According to RPBE, the (001) surface of Ru3Hf5 [P4/mmm] (remark: on the second side of (001), next to Hf and Ru) has a RPBE energy of CO fragments coadsorbed on neighboring sites of -5.06 eV. According to r²SCAN, the (131) surface of NbTa2C2 [C2/c] has a γ_surf of 2.3 J m⁻².